Calculated properties

| Crystal | Method | Remark | Segregation energy from the same defect in bulk TaN (negative if bound) [eV] |
|---|---|---|---|
| diffusion of the interstitial H along the Σ7 (21-30) twin boundary in WC-type TaN | r2SCAN meta-GGA | not checked against measurements | -1.38 |